Ni3Ga2Ge [P-6m2]; DFT (r2SCAN); volumetric mass density: 7.77 g/cm3; formation energy with respect to competing phases: -13 meV per atom; cohesive energy of the solid: 4.29 eV atom⁻¹; D(EF): 0.50 per eV per atom
monoclinic SrTiNb2N5 [#12]; DFT (r2SCAN); calculated VBM–CBM gap: 0.00 eV
AlTi4Mo16S32 [P-43m]; a learned potential, on a structure that the potential relaxed and DFT didn't; V_MLIP (MLIP-relaxed geometry, not DFT-relaxed): 17.90 Å³ per atom; MLIP formation energy (MLIP-relaxed structure, no DFT relaxation): -0.904 eV atom⁻¹; machine-learned force field energy above the hull of competing phases (MLFF-optimised geometry, not optimised by DFT): 117 meV per atom
Al2RuVO6 [R3]; r2SCAN+U; magnetization M: 0.10 μ_B/atom